Calculated properties

crystal & space group & system & theory & result \\
\hline
CsHfF5 & P4/mmm & - & DFT-r2SCAN & V/N 21.6 Å3/atom \\
Gd$_{2}$CHF & P3m1 & - & DFT-r2SCAN & V/N 15.1 Å3/atom \\
Li$_{11}$Mn$_{2}$Rh$_{7}$O$_{20}$ & P$\bar{1}$ & - & r2SCAN+U & ρ 5.60 g/cc; formation energy ΔE$_{cp}$ relative to the most competing phases 16 meV/atom \\
LiWO$_{3}$ & R3c & - & DFT-r2SCAN & ρ 7.64 g/cc; formation energy ΔE$_{cp}$ relative to the most competing phases 46 meV/atom; cohesion energy 5.89 eV per atom; Fermi-level density of states 0.27 per eV per atom \\
MnFe$_{2}$TcO$_{6}$ & R3 & - & r2SCAN+U & ΔH$_{f}$ -1.78 eV per atom \\
CaZnPb & P6$_{3}$mc & - & DFT-r2SCAN & V/N 24.8 Å3/atom \\
PbGeTeSe & R3m & - & DFT-PBE & magnetic moment per atom 0.00 μB/atom \\
Lu$_{4}$V$_{3}$MoO$_{14}$ & R$\bar{3}$m & - & r2SCAN+U & ρ 7.83 g/cc; formation energy ΔE$_{cp}$ relative to the most competing phases 32 meV/atom \\
RbCaBi & Pnma & - & DFT-r2SCAN & ΔH$_{f}$ -0.86 eV per atom \\
breithauptite (nickel antimonide) & P6$_{3}$/mmc & - & DFT-r2SCAN & theoretical band gap 0.00 eV \\
K$_{2}$VAsO$_{5}$ & Pm & start: HSE06 & GW (G0W0@HSE06) & theoretical band gap 4.31 eV \\
BaZn(BF$_{4}$)F$_{3}$ & P2$_{1}$ & - & DFT-HSE06 & theoretical minimum direct band gap 8.15 eV \\
S$_{3}$I & C2/m & - & r2SCAN+D4 & ΔH$_{f}$ 0.07 eV per atom \\
sodium manganese phosphate & R$\bar{3}$ & transition: Néel & r2SCAN+U fit to orders & Curie-Weiss temperature from energy mapping -322 K; spin-wave bandwidth (total-energy mapping method) 33 meV; spin-wave velocity (total-energy mapping) 10.7 km/s \\
LiCrV$_{2}$O$_{4}$ & Cmmm & - & r2SCAN+U & magnetic moment per atom 0.00 μB/atom \\
Au$_{2}$TeSe & Cm & - & r2SCAN+D4 & theoretical band gap 0.00 eV \\
Cs$_{2}$Be$_{2}$O(P$_{2}$O$_{7}$) & C2/m & - & r2SCAN+rVV10 & bulk modulus B$_{0}$ 71 GPa \\
wolframite-type manganese molybdate & P2/c & - & r2SCAN+U & shear modulus 38 GPa; Young's modulus (Y) 105 GPa \\
Hg$_{2}$NiPdS$_{4}$ & P$\bar{1}$ & - & DFT-HSE06 & theoretical minimum direct band gap 2.07 eV \\
cesium chromium triiodide & Pbcn & - & r2SCAN+rVV10 & ρ 4.85 g/cc; formation energy ΔE$_{cp}$ relative to the most competing phases -7 meV/atom; cohesion energy 2.87 eV per atom \\
Hf$_{2}$Co$_{7}$ & C2/m & spin polarization neglected & DFT-r2SCAN & V/N 12.2 Å3/atom \\
rubidium hexafluorotantalate & R$\bar{3}$m & - & G0W0 with spin-orbit coupling & theoretical band gap 10.96 eV \\
IrOF$_{4}$ & C222$_{1}$ & - & r2SCAN+rVV10 & formation energy ΔE$_{cp}$ relative to the most competing phases 27 meV/atom \\
Th3ZrSb5 & P63/mcm & - & r2SCAN+rVV10 & ρ 9.48 g/cc; formation energy ΔE$_{cp}$ relative to the most competing phases 53 meV/atom; cohesion energy 5.34 eV per atom; Fermi-level density of states 0.88 per eV per atom \\